{"compound": "theta-alumina", "system": "complex formed by a hydrogen interstitial defect and a gallium-on-aluminum substitution (Hᵢ–Ga_Al), charge 0, spin 1/2, on the Al site with 4 O at a mean 1.77 Å, about C1 symmetry, nucleus: Al with 6 O at 1.82 to 2.02 Å, 4.32 Å from the atom with the most spin", "method": "HSE", "remark": "this charge is never the stable one", "²⁷Al CQ [MHz]": -5.21, "asymmetry parameter η": 0.86, "N↑ − N↓ in the atom's Voronoi cell [electrons]": 0.005, "s-projected spin magnetization within the atom's PAW sphere [electrons]": 0.002, "p-orbital spin population in the atom's PAW sphere [electrons]": 0.003, "d-orbital spin population in the atom's PAW sphere [electrons]": 0.001}
{"compound": "wurtzite aluminum nitride", "system": "complex formed by a scandium-on-aluminum substitution and a boron-on-aluminum substitution (ScAl–BAl), charge -1, spin 1/2, about C1 symmetry, nucleus: Al with 4 N at 1.88 to 1.90 Å, 5.31 Å from the atom with the most spin", "method": "DD-PBE0 on HSE06 geometries", "remark": "the sign means little, as η is near 1", "²⁷Al CQ [MHz]": 2.13}